Simulation summary

## CsNaAg₂Te₂ (P-6m2, hexagonal)
r2SCAN+rVV10 results
density: 5.55 g/cm³
cohesive energy: 2.87 eV/atom

## Cs₂LiYI₆ (Fm-3m, cubic)
r2SCAN+rVV10 results
density: 4.47 g/cm³
energy above competing phases: 1 meV/atom
cohesive energy: 3.30 eV/atom

## HfZr₂NbAl₃ (P-6m2, hexagonal)
r2SCAN meta-GGA results
density: 6.78 g/cm³
cohesive energy: 5.41 eV/atom
states at Fermi level: 0.63 per eV per atom

## Cu5Ta2S8 (I-42m)
r2SCAN+rVV10 results
density: 4.98 g/cm³
energy above competing phases: 44 meV/atom
cohesive energy: 4.80 eV/atom
states at Fermi level: 0.49 per eV per atom